slab model of the orthorhombic Pca21 HfO2 (110) surface (free-standing, 8 cation layers), polarization along c, HF adsorbed on both sides, 3 per side per 36 Å² surface cell
functional: r²SCAN+rVV10
remark: not checked against measurements
percentage change from bulk in the separation of cation layers 1 and 2 (labelled from the surface inwards, mean of upper and lower faces): 2.7 %
percentage change from bulk in the separation of cation layers 2 and 3 (labelled from the surface inwards, mean of upper and lower faces): -1.5 %
percentage change from bulk in the separation of cation layers 3 and 4 (labelled from the surface inwards, mean of upper and lower faces): 2.0 %
percentage change from bulk in the separation of cation layers 4 and 5 (labelled from the surface inwards, mean of upper and lower faces): -1.1 %

isolated slab with 6 metal-atom layers built from bulk antipolar Pbca ZrO2 in the (001) orientation, pristine surface, indexed using lattice parameters 10.1, 5.3 and 5.1 Å
functional: r²SCAN+rVV10
remark: this method missed its lab check
percentage change from bulk in the separation of cation layers 1 and 2 (labelled from the surface inwards, mean of upper and lower faces): -1.6 %
percentage change from bulk in the separation of cation layers 2 and 3 (labelled from the surface inwards, mean of upper and lower faces): 0.0 %
percentage change from bulk in the separation of cation layers 3 and 4 (labelled from the surface inwards, mean of upper and lower faces): -0.1 %

freestanding (001)-oriented tetragonal Hf0.5Zr0.5O2 (P42/nmc) thin film with a thickness of 6 cation layers, 1 H2O adsorbed on each side of the slab per 26 Å² cell, Hf and Zr on alternating planes, indexed to a 3.6 × 3.6 × 5.2 Å bulk cell
functional: r²SCAN+rVV10
remark: not checked against measurements; the film left that phase as it relaxed, and what it became depends on the search; sensitive to the arrangement of H
bulk-referenced out-of-plane strain between cation planes 1 and 2 (labeled from the higher-vacuum-level side): 1.2 %
bulk-referenced out-of-plane strain between cation planes 2 and 3 (labeled from the higher-vacuum-level side): 1.6 %
bulk-referenced out-of-plane strain between cation planes 3 and 4 (labeled from the higher-vacuum-level side): 1.4 %
bulk-referenced out-of-plane strain between cation planes 4 and 5 (labeled from the higher-vacuum-level side): 1.5 %
bulk-referenced out-of-plane strain between cation planes 5 and 6 (labeled from the higher-vacuum-level side): 1.2 %